Simulation summary

CH2CHCH2O/Rh(111) adsorption system by rev-vdW-DF2 (remark: this method missed its lab check) -> ΔEf (vs. CH4(g), H2O(g), H2(g)) 2.63 eV
Co(EtCp) adsorbed on Si-terminated CoSi2(111) precovered with 16.1 Si per nm², 1.49 nm² cell by optB88-vdW//rev-vdW-DF2 (remark: the same calculation in rev-vdW-DF2 missed its lab check on clean surfaces) -> ΔEf (vs. Co(s), CH4(g), H2(g)) 5.38 eV